* 1T-VSe2 (space group P-3m1, no. 164), +1.6% biaxial strain in the (0001) plane: DFT-LDA lowest optical phonon at the zone centre (negative if imaginary) 152.0 cm⁻¹
* TiMoNiAl (space group F-43m): SOGGA11 lowest optical phonon at the zone centre (negative if imaginary) 172.9 cm⁻¹
* orthorhombic YSeI (space group Pmmn, no. 59): rVV10 lowest optical phonon at the zone centre (negative if imaginary) 39.46 cm⁻¹
* InS (space group R-3m), -2% biaxial strain in the (0001) plane: PET-OMAD-S+D3(BJ) (machine-learned potential) lowest optical phonon at the zone centre (negative if imaginary) 68.49 cm⁻¹
* orthorhombic RhZnScO4 (space group Imma, no. 74), +1.5% biaxial strain in the (100) plane, other dimensions held: DFT (PBEsol) lowest optical phonon at the zone centre (negative if imaginary) 103.1 cm⁻¹
* Mg4ZnO5 (space group I4/m): DFT (PBEsol) lowest optical phonon at the zone centre (negative if imaginary) 192.5 cm⁻¹, mean electronic relative permittivity 3.618, long-wavelength refractive index (mean over directions) 1.902, birefringence (extraordinary less ordinary index) 0.020
* rhombohedral Hg7S5Te2 (space group R3m, no. 160): Stillinger-Weber (force field) lowest optical phonon at the zone centre (negative if imaginary) 19.61 cm⁻¹
* orthorhombic ordered ScSi0.5Ge0.5 (space group Amm2, no. 38), +2.25% shear strain between [010] and [001]: PET-OMAD-S (machine-learned potential) lowest optical phonon at the zone centre (negative if imaginary) 146.0 cm⁻¹
* rhombohedral Bi2Te3, at 1.5 GPa: rVV10 lowest optical phonon at the zone centre (negative if imaginary) 41.53 cm⁻¹, mean lattice thermal conductivity at 300 K 2.093 W/(m K), lattice thermal conductivity across the c axis at 300 K 2.330 W/(m K), lattice thermal conductivity along the c axis at 300 K 1.617 W/(m K), mean lattice thermal conductivity at 300 K with a single isotope of each element 2.110 W/(m K) [expt.: Bi2Te3 (R-3m) at ambient pressure: thermal conductivity = 1.29 W/(m K) (single crystal, along c); Bi2Te3 (rhombohedral, R-3m) at ambient pressure: thermal conductivity = 1.5 W/(m K) (in the basal plane, approximate value); Bi2Te3 (tetradymite, R-3m) at ambient pressure: thermal conductivity = 3 W/(m K) (300 K)]
* monoclinic ordered Ba0.5Sr0.5MoO4 (space group Pm, no. 6), +0.8% biaxial strain in the (100) plane: DFT (r2SCAN) lowest optical phonon at the zone centre (negative if imaginary) 44.61 cm⁻¹
* tetragonal Ru2YP2 (space group I4/mmm, no. 139): hybrid DFT (HSE06) lowest optical phonon at the zone centre (negative if imaginary) 106.0 cm⁻¹
* cubic Al2Pd (space group Fm-3m, no. 225), +1.2% biaxial strain in the (001) plane: optB88-vdW lowest optical phonon at the zone centre (negative if imaginary) 216.2 cm⁻¹
* tetragonal GaLiTe2 (space group I4/mcm, no. 140): DFT (r2SCAN) lowest optical phonon at the zone centre (negative if imaginary) -123.9 cm⁻¹
* ilmenite-type ZnSiO3 (space group R-3): rigid-ion Morse (force field) lowest optical phonon at the zone centre (negative if imaginary) 153.5 cm⁻¹
* In3AlP3N (space group Pmm2): DFT (PBEsol) lowest optical phonon at the zone centre (negative if imaginary) 55.02 cm⁻¹
* trigonal PbBaBO3Br (space group P3, no. 143), +2.4% biaxial strain in the (0001) plane: DFT (PBEsol) lowest optical phonon at the zone centre (negative if imaginary) 51.95 cm⁻¹, mean electronic relative permittivity 3.432, long-wavelength refractive index (mean over directions) 1.853, birefringence (extraordinary less ordinary index) -0.045